compound  symmetry  method  volume [Å^3/atom]
SrCu2GeSi  I4mm  PET-OMat-S (machine-learned potential)  18.1